Task: estimate the r2SCAN+U result for trititanium pentaoxide (space group Cc, No. 9).
Answer: density 4.25 g/cm³ and energy above competing phases -8 meV/atom
In the lab, Ti3O5 (monoclinic, C2/m) shows a density of 4.24 g/cm³ (X-ray density).

Task: estimate the r²SCAN result for NaReSiO₆ (space group P-1, No. 2).
Answer: volume 15.4 Å³/atom

Task: estimate the r2SCAN+rVV10 result for Co3P4 (space group C2/m).
Answer: energy of formation -0.46 eV/atom

Task: estimate the r2SCAN+rVV10 result for CuTiS₂ (space group P6₃/mmc, No. 194) (remark: the magnetic order is undecided).
Answer: net moment 0.25 μB/atom

Task: estimate the r²SCAN result for bismuth sesquioxide (space group Fdd2, No. 43).
Answer: density 8.22 g/cm³ and cohesive energy 3.82 eV/atom
In the lab, Bi2O3 (P21/c) shows a cohesive energy of 3.61 eV per atom (heats of formation). In the lab, Bi2O3 (α (bismite), P21/c) shows a density of 9.37 g/cm³ (calculated from unit cell, X-ray density).

Task: estimate the r2SCAN+U result for MnRhZrO₅ (space group Cc, No. 9).
Answer: largest atomic moment 3.46 μB, magnetisation 0.51 T and lead of parallel spins over the best other order 2 meV per magnetic atom

Task: estimate the r²SCAN result for SrCoMoN₃ (space group Pna2₁, No. 33).
Answer: net moment 0.33 μB/atom

Q: What does r²SCAN give for TiZnSn₆ (space group Fm-3m, No. 225)?
A: The energy of formation is 0.21 eV/atom.

Task: estimate the PET-MAD, harmonic, on a structure that the potential relaxed and DFT didn't result for HfGeF₈ (space group Cccm, No. 66).
Answer: lowest optical phonon at Γ (negative if imaginary) by a learned potential 43 cm⁻¹, highest phonon at Γ without the LO shift by a learned potential 790 cm⁻¹, lowest phonon among the waves that double the cell (negative if imaginary) by a learned potential 31 cm⁻¹, most imaginary phonon (negative, or 0 if there is none) by a learned potential 0 cm⁻¹, top of the phonon spectrum by a learned potential 799 cm⁻¹ and mean phonon frequency by a learned potential 321 cm⁻¹

Q: What does r2SCAN+rVV10 give for BaWC₂ (space group P1, No. 1)?
A: The energy of formation is 0.05 eV/atom.

Task: estimate the r2SCAN+U result for antimonic oxide (space group C2/c, No. 15).
Answer: bulk modulus 151 GPa

Task: estimate the r2SCAN+rVV10 result for the (001) CsRb₂AuPb₃Sn surface (space group Pmn2₁, No. 31).
Answer: surface energy 0.34 J/m2

Task: estimate the r²SCAN result for MgMn₄Ge₃ (space group P4mm, No. 99).
Answer: net moment 0.03 μB/atom

Task: estimate the r²SCAN result for Li₃CoFeS₄ (space group Cm, No. 8).
Answer: largest atomic moment 3.52 μB, magnetisation 0.00 T and lead of parallel spins over the best other order -166 meV per magnetic atom

Q: What does HSE06 with spin-orbit coupling give for SnSbTe (space group P-3m1, No. 164)?
A: The band gap by HSE06 with spin-orbit coupling is 0.03 eV and the inversion energy by HSE06 (negative if inverted) is -0.79 eV.

Q: What does HSE06 give for MgBe₂H₆ (space group P2₁/c, No. 14)?
A: The theoretical least direct gap is 5.91 eV.

Task: estimate the r²SCAN result for Cd₃MnFe₄Ga₄S₁₆ (space group P1, No. 1).
Answer: energy of formation -0.73 eV/atom

Task: estimate the r²SCAN result for LaMgTiN3 (space group Cc).
Answer: volume 12.9 Å³/atom

Q: What does r2SCAN+U+rVV10 give for YCoTiI7 (space group P-1)?
A: The density is 4.76 g/cm³ and the energy above competing phases is 63 meV/atom.

Q: What does r²SCAN give for Co₆InN₃ (space group P4mm, No. 99)?
A: The density is 5.26 g/cm³, the energy above competing phases is 100 meV/atom, the cohesive energy is 4.44 eV/atom and the states at Fermi level is 0.49 per eV per atom.

Q: What does r2SCAN+U give for Cu₂NiO₃ (space group P-1, No. 2)?
A: The largest atomic moment is 1.64 μB and the magnetisation is 0.00 T.

Q: What does r²SCAN give for Ge₅Si₃O₁₆ (space group Cmmm, No. 65)?
A: The volume is 8.7 Å³/atom.

Q: What does r²SCAN give for Mn₂IrAl (space group Pnma, No. 62)?
A: The energy of formation is -0.57 eV/atom.

Q: What does r²SCAN give for the (0001) surface of Al3CrO6 (space group R-3)?
A: The surface energy is 1.68 J/m2.